First-principles data

Compound, Symmetry, System, Theory, Remark, Surface energy [J/m²]
LiAl2F7, C2/c, (100) surface, r2SCAN, -, 0.55
C2H6B2F2, P-1, (010) surface, r2SCAN+D4, -, 0.06
Na6ZnO4, P63mc, (10-10) surface, r2SCAN, -, 0.54
Sr2LaO3, Immm, (130) surface, r2SCAN, -, 0.54
Nb3Sb2Te5, I-43m, (100) surface, r2SCAN+rVV10, -, 1.30
C11b niobium disilicide, I4/mmm, (103) surface, r2SCAN, -, 1.82
TiNbRu2, Fm-3m, (221) surface, r2SCAN, -, 2.49
Tl2SrSb4Si4O20, P-31m, (10-13) surface, r2SCAN+rVV10, -, 1.30
TiMoN2, P63/mmc, (10-11) surface, r2SCAN, -, 1.15
Ba2Zn2ClF7, P21/m, (100) surface, r2SCAN, -, 0.41
RhSnSbO6, Pc, (010) surface, r2SCAN, -, 1.76
Ni2V8O15, C2/c, (20-3) surface, r2SCAN, -, 1.41
Ag3CdIn4, Amm2, (011) surface, r2SCAN+rVV10, -, 0.59
KGaAl2SnP4, P63mc, (11-21) surface, r2SCAN+rVV10, may be polar, 1.05
barium orthotellurate, I4/m, (211) surface, r2SCAN, -, 0.80
LaNdRhIrO6, P21, (10-1) surface, r2SCAN, -, 1.62